According to PBE+D3(BJ), NaRbSn2I6 (P4/mmm) (remark: doubtful) has a lowest optical-branch frequency at the BZ center (negative for an imaginary mode) of -37.80 cm-1. At the GFN1-xTB (tight binding) level, dhcp palladium (+3% (0001) biaxial strain, out-of-plane dimension fixed) shows a lowest optical-branch frequency at the BZ center (negative for an imaginary mode) of 30.27 cm-1.